r²SCAN predicts that a Ga atom (bonded to 4 O at 1.81 to 1.89 Å) in a-InGaO (In:Ga = 2:1) (pristine, quenched model 8) (remark: such values missed their lab check; a learned potential made the glass) has a gallium-71 quadrupolar coupling C_Q of 21.5 MHz and a quadrupolar asymmetry parameter ηQ of 0.59.

r2SCAN on r2SCAN+rVV10 geometries predicts that intact adsorbed trisilylamine on surface-hydroxylated m-ZrO2(-111) (4.5 OH_br/nm²) (adsorbed at a surface density of 0.75 × 10¹⁴ per cm²) has an adsorption-induced vacuum level shift ΔE_vac (relative to the surface without adsorbate) of 0.39 eV.

r2SCAN+rVV10//rev-vdW-DF2 gives Rh(cyclo[CCHCHCHCH]) adsorbed on Al/Rh-terminated RhAl(110) precovered with 4.9 AlCl per nm² (lateral cell area: 1.01 nm²) (remark: the same calculation in rev-vdW-DF2 missed its lab check on clean surfaces; an adsorbed state may be short-lived) a reaction energy of formation from solid rhodium, gaseous CH4 and gaseous H2 of 5.37 eV and a ΔΔE_ads vs. clean surface (positive = weaker binding) of -1.55 eV.

harmonic transition-state theory on optB88-vdW//rev-vdW-DF2 predicts that the Si3H8* + I* → SiH3SiH2SiH2* + HI* step on Si-terminated NbSi2(10-12) bearing an I precoverage of 5.2 atoms per nm² (lateral cell area: 1.53 nm²) (remark: the same calculation in rev-vdW-DF2 missed its lab check on clean surfaces' barriers; an adsorbed state may be short-lived; the barrier may be too high, as the path starts above the reactants' lowest state; the surface itself rearranges) has a log10 k_fwd (s⁻¹ per site, unit coverages) at 200 °C of -8.6, a log10 k_fwd (s⁻¹ per site, unit coverages) at 300 °C of -5.0 and a log10 k_fwd (s⁻¹ per site, unit coverages) at 400 °C of -2.5.

RPBE//r2SCAN+rVV10 gives the etch step (*N)(*O)2Si(OH) + H2O(g) + H2O(g) → (*N)(*O)Si(OH)2 + *OH + H2O(g) (H2O breaking the Si-O back bond, with a second H2O as the proton's relay) on a-Si2N2O slab carrying 1.7 NH2, 3.4 OH and 3.4 NH per nm² of surface (Si site, reactant r(Si-O) = 1.62, 1.63, 1.63 Å and r(Si-N) = 1.71 Å, rupture of the 1.63 Å bond, A_cell = 1.18 nm²) (remark: r2SCAN+rVV10 missed its lab check on barriers; its edge-sharing tetrahedra may be unusually reactive; one patch of a glass that a learned potential made; one site of one small amorphous model; the surface is metastable, as it has a lower form) an E(TS) − E(adsorbed reactants) of 1.28 eV, a ΔETS vs. isolated reactants of 0.76 eV and a reverse barrier from the adsorbed products of 0.66 eV.

GGA-PBEsol gives the band of the O-H stretch of hydrogen-bonded OH bonded to two Hf (2 modes per cell) at the reacting site before the step O-H* + SiCl4 → O-SiCl3* + HCl on OH-covered monoclinic HfO2(-111) (2.3 terminal OH nm⁻², 2.3 bridging OH nm⁻²) (A_cell = 1.3 nm²) (remark: not checked against measurements; rough, from few k-points) an in-plane infrared intensity Ix + Iy per cell of 5000 km/mol.

harmonic transition-state theory on optB88-vdW//rev-vdW-DF2 predicts that the dissociation of adsorbed Ti(CH3)Cl3 into adsorbed Ti(CH2)Cl3 and H on the Si-terminated (111) surface of C54-phase TiSi2 with 8.8 preadsorbed Si atoms per nm² (lateral cell area: 1.36 nm²) (remark: the same calculation in rev-vdW-DF2 missed its lab check on clean surfaces' barriers; only an estimate, as no saddle converged; may be too fast, as any rise to the separated fragments isn't counted) has a 200 °C forward rate constant, log10(k/s⁻¹) of 2.6, a 300 °C forward rate constant, log10(k/s⁻¹) of 4.1, a 400 °C forward rate constant, log10(k/s⁻¹) of 5.3 and a reactive sticking coefficient at 300 °C (log10) of -7.6.

one-shot HSE06 on r2SCAN+rVV10 orbitals and geometries gives a free-standing (11-20) film of 8 cation layers cut from hexagonal (P-3m1) La2O3 (indexed on a 3.9 × 3.9 × 6.1 Å cell, with 2 HF taken up on each face per 41 Å² cell) (remark: not checked against measurements) a specific surface energy (mean of both faces, relative to the crystal and free HF at 0 K) of -0.79 J/m², a relative energy vs. bulk hexagonal P-3m1 phase and free HF at 0 K of -255.2 meV per cation and an E_ads per HF on the clean slab (negative if exothermic) of -2.365 eV.

HSE gives the (S_{Ge} + Al_{Ge}) complex in α-germanium (at the measured lattice, charge 0, spin 1/2, about C3v symmetry, nucleus: Ge with 4 Ge at 2.45 to 2.46 Å, 2.45 Å from the atom with the most spin, mean of 6 alike) (remark: the cell is far too small for this state; sensitive to the k-mesh; the isotropic part lacks core polarization) a principal HFCC A(⁷³Ge), smallest in magnitude of -4.83 MHz, a ⁷³Ge hyperfine principal value A2 (ordered by magnitude) of -5.32 MHz and a ⁷³Ge principal hyperfine coupling constant (largest in magnitude) of -6.35 MHz.

rev-vdW-DF2 predicts that the reaction SiH4* + F* → SiH3* + HF* on Si-terminated tetragonal MoSi2(112) precovered with 9.7 F per nm² (1.24 nm² cell) (remark: the surface itself rearranges; the layer rearranges into a higher form than its reference, and a lower one may exist; may include a further rebuilding of the surface) has a Si-H bond length in the transition state (breaking bond) of 1.98 Å, a H-F bond length in the transition state (forming bond) of 1.16 Å, a TS imaginary mode frequency with a frozen slab (absolute value) of 768 cm⁻¹, a Q_ads^TS (Bader, net) of -0.21 e and a change in forward activation energy on including zero-point energy of -0.10 eV.

HSE06 on r2SCAN geometries gives an O atom (bonded to 2 In and 2 Ga; 2.40 Å from the defect) at an O vacancy (charge 0; the missing O was bonded to 1 In, 2 Ga and 1 Zn; nearest metals Ga at 1.8 Å, In at 1.8 Å, Zn at 2.5 Å, Ga at 2.5 Å and Ga at 3.5 Å) in amorphous In-Ga-Zn-O (In:Ga:Zn = 3:2:1) (remark: such values missed their lab check; a learned potential made the glass) a ¹⁷O quadrupole coupling constant (C_Q) of -3.53 MHz.

PBEsol ΔSCF on r2SCAN+rVV10 geometries gives a C atom (bonded to H and 2 C; one of 5 alike) of intact adsorbed aniline on bare In0.5Ga0.5As(110) surface (adsorbed at a surface density of 0.69 × 10¹⁴ per cm²) (remark: not checked against measurements; the alloy is an ordered stand-in) a C 1s core-level shift (CLS) vs. C bonded to H and 2 C in gas-phase aniline, averaged over 5 such atoms of -0.29 eV.

B3LYP-D4/C-PCM gives the aqueous cleavage of the B-N bond of B(NH2)(OH)-NHB(NH2)2 (a cluster model of boron nitride) by water (helped by H3PO4) (3 further explicit waters, etchant at 1 mol/L, associative path) (remark: this method missed its lab check; probably overstates the barrier, as another protonated group would leave first) a ΔG at 25 °C from the lower to the upper of the two points defining the ωB97M-V barrier of 28.8 kJ/mol.

ωB97M-V//ωB97X-D3(BJ) gives the protonolysis reaction Nb(CH3O)F4(g) + CH3OH(g) → Nb(CH3O)2F3(g) + HF(g) a ratio of the Eckart tunneling-corrected to the uncorrected rate constant for the highest TS at 100 °C of 1, a ratio of the Eckart tunneling-corrected to the uncorrected rate constant for the highest TS at 200 °C of 1, a ratio of the Eckart tunneling-corrected to the uncorrected rate constant for the highest TS at 300 °C of 1 and a ratio of the Eckart tunneling-corrected to the uncorrected rate constant for the highest TS at 400 °C of 1.

TASK on r2SCAN geometries predicts that Si-substituted AlAs (F-43m, 1.56% Si occupancy on the Al site, 3.4×10²⁰ cm⁻³) (neutral dopants in a periodic supercell, undoped r2SCAN lattice parameters, without SOC) (remark: not checked against measurements) has an EF − EC (rigid-band approximation, undoped host at the same electron concentration) of 0.231 eV and a density of states at the Fermi energy for a rigid-band model of the pristine host with equal electron density of 2.4e+21 per eV per cm³.

r2SCAN+rVV10 predicts that Cr_1 on clean InAs(110) (remark: this method missed its lab check on metal adatoms; the adatom is metastable, as it's lower once it enters or rearranges the surface; it lies within the top layers, so is no ordinary adatom) has an adsorption energy referenced to the isolated gas-phase atom (negative if bound) of -2.194 eV.

r²SCAN predicts that the point defect Co_{Si} in zinc-blende carborundum (spin magnetic moments of 0 and 1 μB in charge states +1 and 0, respectively) (remark: such energies were too low in their lab check) has a vertical emission energy for recombination of a conduction band electron with the defect in charge state +1 of 0.50 eV, a vertical photoionization energy for electron emission from charge state 0 of 1.10 eV, a vertical optical emission energy, defect to valence band, charge 0 before capture of 0.63 eV and a vertical photoionization energy for hole emission from charge state +1 of 1.22 eV.

a mean-field microkinetic model on rev-vdW-DF2 (worse than guessing on published processes) gives thermal ALD of Co on Co(0001) from Co(tmeda)Cl2, then B2H6 (doses: 10 Pa for 2 s then 100 Pa for 10 s, with 5 s purges, tmeda: tetramethylethylenediamine) (remark: this model missed its lab check; the model has no sink for the precursor's carbon, so any that stays limits growth; saturation is unsure, as dense layers rebuild the surface; no growth of Co, with solid BN favoured; that may be false, as this functional puts deposition too far uphill) a net number of Co atoms deposited per unit area per cycle at 100 °C of 0.00 atoms/nm².

RPBE//r2SCAN+rVV10 predicts that the etch step (*O)3Si(OH) + HF(g) + H2O(g) → (*O)2SiF(OH) + *OH + H2O(g) (HF breaking the Si-O back bond, with H2O as the proton's relay) on OH-covered amorphous SiO2 (4.1 nm⁻²) (initial Si site coordination: 4 O at 1.60/1.63/1.64/1.64 Å, A_cell = 1.45 nm²) (remark: not checked against measurements; one patch of a glass that a learned potential made; one site of one small amorphous model; the surface is metastable, as it has a lower form) has a total co-adsorption energy of the two molecules in the initial state, negative for binding of -0.78 eV, an E_rxn, isolated reactants to isolated products of 0.35 eV, a most favorable ΔEr among the sites examined, with reactants and products both at infinite separation of -1.27 eV and a reaction energy before product desorption, relative to the separated reactants of -0.03 eV.

r2SCAN on HSE06 geometries predicts that the (Mg_{Ga} + Al_{Ga}) complex in wurtzite gallium mononitride (#186) (charge 0, spin 1/2, about C1 symmetry, nucleus: Ga with 4 N at 1.91 to 1.96 Å, 5.0 Å from the atom with the most spin) (remark: may not be the lowest state of this charge; not fully relaxed; the cell is far too small for this state) has a ⁶⁹Ga quadrupole coupling constant of -10.7 MHz and an atomic spin population (Voronoi partitioning) of 0.000 electrons.

RPBE at r2SCAN's lattice gives the (V_{N} + B_{Al}) complex in wurtzite aluminium nitride (#186) (charge +3, Cs symmetry, local vibrational mode: the highest of 2) a harmonic vibrational wavenumber of 990 cm⁻¹.

ωB97X-D3(BJ) gives the initial complex formed between MoBr4 and H2O2 in the gas phase before protolytic cleavage to Mo(OOH)Br3 and HBr (triplet spin state) a r(H–Br) for the bond made in the reaction of 2.41 Å and a H-Br MBO (bond formed on reaction) of 0.07.

r2SCAN on HSE06 geometries gives the (H_{i} + V_{Ge}) complex in α-quartz germanium(IV) oxide (charge 0, spin 1/2, about C1 symmetry, nucleus: Ge with 4 O at 1.73 to 1.78 Å, 1.78 Å from the atom with the most spin) a nuclear quadrupole coupling constant CQ of ⁷³Ge of -8.92 MHz and an atomic spin population (Voronoi partitioning) of -0.009 electrons.

GGA-PBEsol predicts that Cl diffusion in bulk fcc Rh (remark: the same calculation in r2SCAN missed its lab check) has an overall diffusion activation energy (migration plus any defect formation) of 3.18 eV.